DFT results

DFT (PBEsol) predicts that TeSe3 (Cmmm) (remark: doubtful) has a mixing enthalpy (reference states: Te and Se, both in space group Cmmm) of -8.657 meV atom⁻¹.

PET-OMat-S (machine-learned potential) gives TeSe (P4/mmm, tetragonal) a mixing enthalpy (reference states: Te and Se, both in space group Cmmm) of -31.27 meV atom⁻¹.